[r2SCAN+rVV10] In24CuSi11S36 (space group P1): theoretical density = 3.97 g/cc, energy relative to competing phases = 104 meV/atom, cohesive energy Ec = 3.77 eV per atom
[DFT (LDA)] Zr6O2N (space group Pnnm): theoretical density = 7.18 g/cc, energy relative to competing phases = 29 meV/atom, D(EF) = 0.58 per eV per atom
[DFT-r2SCAN] InSc3O (space group Pm-3m): theoretical density = 5.06 g/cc, cohesive energy Ec = 5.08 eV per atom, D(EF) = 0.648 per eV per atom
[DFT-r2SCAN] Ba2CaWO6 (space group Fm-3m): theoretical density = 6.65 g/cc, energy relative to competing phases = -67 meV/atom, cohesive energy Ec = 6.19 eV per atom
[DFT-r2SCAN] TlNi2Pr2 (space group Cmmm): theoretical density = 8.83 g/cc, energy relative to competing phases = -22 meV/atom, D(EF) = 0.62 per eV per atom
[DFT-r2SCAN] DyRb5O4 (space group Pmmn): theoretical density = 4.32 g/cc, energy relative to competing phases = 4 meV/atom
[r2SCAN+U] VSrO3 (space group P4/mbm): theoretical density = 5.39 g/cc, energy relative to competing phases = -4 meV/atom
[DFT-r2SCAN] CaSb2Se2F4 (space group I4/mmm): theoretical density = 5.69 g/cc, energy relative to competing phases = 144 meV/atom, cohesive energy Ec = 3.85 eV per atom